{"compound": "pyridine adsorbed on α-cristobalite SiO2(101) with 4.9 Si-CH3 per nm²", "system": "coverage 0.61 per nm², intact", "method": "r²SCAN+rVV10", "adsorbate net charge from Bader analysis [e]": 0.01, "E_vac(after adsorption) − E_vac(before adsorption) [eV]": -0.24}